First-principles data

With DFT-r2SCAN, we obtain for TiBiAlRuO6 (R3) (remark: doubtful: it includes the strain energy of another functional's geometry) an alloy formation enthalpy from the R3 parent compounds TiBiRu$_2$O$_6$ and TiBiAl$_2$O$_6$ of -65.14 meV atom⁻¹.